Calculated properties

[r2SCAN] Zr5Ge3 (P63/mcm), under biaxial strain of +2% in the (0001) plane: DOS within ~0.4 eV of E_F = 0.490 states/eV per atom, energy relative to the unstrained structure = 15.16 meV/atom, average in-plane stress (tensile positive) = 5.982 GPa
[PBEsol] Pt9LiAg2 (P-3m1): DOS within ~0.4 eV of E_F = 0.784 states/eV per atom
[r2SCAN+rVV10] Pb3Nb2TiO9 (P-3m1): DOS within ~0.4 eV of E_F = 0.304 states/eV per atom
[r2SCAN-L] LiS2 (Pa-3): DOS within ~0.4 eV of E_F = 0.930 states/eV per atom
[LDA] C18H12AgS12 (P-1): DOS within ~0.4 eV of E_F = 0.127 states/eV per atom
[r2SCAN] Co3Al2Si (P4/mmm), NSP calculation: DOS within ~0.4 eV of E_F = 0.583 states/eV per atom, ΔE vs. the FM-initialized calculation = 89.54 meV per Co atom
[PBEsol] ScV2B6 (P6/mmm), P6/mmm order with 50% unlike pairs: DOS within ~0.4 eV of E_F = 0.302 states/eV per atom
[r2SCAN+rVV10] NbPt4Se8Te2 (P3m1), at 0.5 GPa: DOS within ~0.4 eV of E_F = 0.318 states/eV per atom